Simulation summary

r2SCAN-D4//ωB97X-D3(BJ) predicts that the gas-phase dissociative electron attachment e⁻ + AlEtCl2 → AlCl2 + C2H5⁻ (remark: not checked against measurements) has a thermochemical threshold energy at 0 K of 3.46 eV.

r2SCAN-D4/SMD//B3LYP-D4 gives the aqueous cleavage of the Si-O bond of SiF3-OSi(CH3)3 (a cluster model of a silylated oxide or low-k film) by OH⁻ (3 further explicit waters, etchant at 1 mol/L, associative path) (remark: this method missed its lab check; no saddle was found, so a constrained structure stands in for it) a Gibbs energy of the first transition state relative to the separated reactants (Si-O forms and H transfer, 25 °C) of 32.2 kJ/mol.

HSE06 hybrid DFT gives an Ag interstitial in gallium nitride (N↑ − N↓ equivalent to 1 μB at q = +2 and 0 μB at q = +1) (remark: such values missed their lab check) an emission width at 0 K (electron capture at charge +2) of 0.35 eV.

PBEsol ΔSCF on r2SCAN+rVV10 geometries gives a surface Hf atom (bonded to 6 O, and to O of the adsorbate; 1.7 Å below the adsorbate-free surface's top heavy atom) beside the adsorbed product of the step O-HfCl3* + H2O → O-HfCl2(OH)* + HCl (earlier: HfCl4 binds at O-H and loses Cl as HCl) on hydroxyl-covered monoclinic HfO2(-111) with OH densities of 2.3 nm⁻² (terminal) and 2.3 nm⁻² (bridging) (at a coverage of 0.76/nm²) (remark: its lab check passed, but had no case like this; the product may have lower forms; less sure for a transition metal in a compound) a core-level Hf 4f7/2 binding-energy shift (relative to the substrate's own line) of 0.07 eV.

LAK + Boltzmann transport with a constant relaxation time predicts that tetragonal Hf2In5 (space group P4/mbm, No. 127) (r²SCAN geometry) (remark: the same calculation in r2SCAN missed its lab check on Hall coefficients for a constant mean free path; so anisotropic that a polycrystal's value can lie far from the mean) has an ordinary weak-field Hall coefficient at 295 K (negative if electron-like) (field along a) of 6.34 ×10⁻¹⁰ m³/C, an ordinary weak-field Hall coefficient at 295 K (negative if electron-like) (field along c) of 3.50 ×10⁻¹⁰ m³/C and an ordinary weak-field Hall coefficient at 295 K (negative if electron-like) (averaged over directions) of 5.39 ×10⁻¹⁰ m³/C.

transition-state theory on rev-vdW-DF2//r2SCAN+rVV10 gives tetrakis(tert-butoxo)hafnium adsorbed on a full inhibitor layer of acetic acid (bound by AcOH → C2H3O2* + ½ H2; 7.6 per nm²) on bare Ru(0001) surface (at a gas pressure of 10 Pa, in a 1.57 nm² simulation cell) (remark: not checked against measurements; with estimated vibrations) a log10 of the equilibrium fractional coverage by the intact molecule, ignoring reactions (250 °C) of -11.9.

r2SCAN meta-GGA gives a Mo interstitial in monoclinic ordered Ga0.125Al0.875N (space group Cm, No. 8) (chemically ordered alloy) (remark: the spin is unsure; a lower state may be missing; the guest may have taken a host atom's site) a unpaired electrons (charge +5) of 1 and a local moment on the Mo atom (charge +5, in its PAW sphere) of 0.78 μB.

PBE0-D3(BJ) predicts that gaseous GaMe3(PMe3) has a Ga-C distance (centre to ligand) of 1.991 Å, a Ga-P distance (centre to ligand) of 2.486 Å, an intrinsic atomic orbital charge on the central Ga of 0.65 e and a Bader charge on the central Ga of 1.27 e.

r2SCAN with spin–orbit coupling + a Boltzmann size-effect model predicts that δ-Ni3Sb (averaged over crystallographic orientations, no grain boundaries, Fuchs-Sondheimer p = 0, b > a) (remark: not checked against measurements; its bulk resistivity comes from a calculation that missed its lab check) has a thin-film resistivity at 295 K (5 nm thick) of 21.4 μΩ cm, a thin-film resistivity at 295 K (10 nm thick) of 16.8 μΩ cm, a thin-film resistivity at 295 K (20 nm thick) of 14.4 μΩ cm and a thin-film resistivity at 295 K (50 nm thick) of 13.1 μΩ cm.

ωB97M-V//ωB97X-D3(BJ) gives the H-loss channel giving CH2CCN⁻ in DEA to gaseous CH2=CHCN (parent molecule: acrylonitrile) (remark: not checked against measurements) a thermochemical threshold energy at 0 K of 2.50 eV.

a collision-limit estimate on r2SCAN-D4//PBE0-D3(BJ) gives the gas-phase reaction [BeH2]2 → 2 BeH2 (remark: not checked against measurements) a log10 of an upper bound on the high-pressure rate constant in s⁻¹ (200 °C) of 0.2, a log10 of an upper bound on the high-pressure rate constant in s⁻¹ (300 °C) of 3.0 and a log10 of an upper bound on the high-pressure rate constant in s⁻¹ (400 °C) of 5.0.

r2SCAN+rVV10 predicts that single Nb atom on free-standing ML 1H-MoS2 with an in-plane S divacancy, both vacancies in the top face at adjacent sites (at its adsorption site for approach from above, sheet supercell of 79 atoms) has a highest filled level relative to the vacuum (on the atom's side) of -5.24 eV and a lowest empty level relative to the vacuum (on the atom's side) of -4.67 eV.